Calculated properties

Crystal	Symmetry	Functional	Result
HfNi4Ga3	P4/mmm	DFT-r2SCAN	unscreened plasma energy of free electrons 5.12 eV; least unscreened plasma energy over polarisations 5.01 eV; lowest plasmon 16.83 eV; sunlight absorbed by an opaque piece 45 %; daylight through a 10 nm film 27 %; width of hyperbolic range 0.00 eV
La2Ni3PdSi4	P-4m2	DFT-r2SCAN	resistivity times mean free path along worst axis 24.7 ×10⁻¹⁶ Ω m²